Formula	Space group	Functional	Electron effective mass [m_e]
PbCs2F6	P-3m1	r2SCAN meta-GGA	1.20
MgAs2F12	P-1	r²SCAN+rVV10	0.94
Zn2K3RbH8	P-3m1	r2SCAN meta-GGA	1.00
K2SiTe3O12	R-3m	r2SCAN meta-GGA	0.35
ZnCs6Br8	R-3	r²SCAN+rVV10	0.68
Fe2AgRbBr8	P-3	r²SCAN+U+rVV10	17.00
CrSc3O6	R-3	r²SCAN+U	3.80
Ti5Pb5O14	P1	r²SCAN+U	2.20
MgCaRb2Sb2	P-4m2	r²SCAN+rVV10	0.20
MoMgO4	I41/amd	r2SCAN meta-GGA	1.80
InSbO4	P21/c	r2SCAN meta-GGA	0.24
SrBa3Si8O8N8	P1	r2SCAN meta-GGA	1.20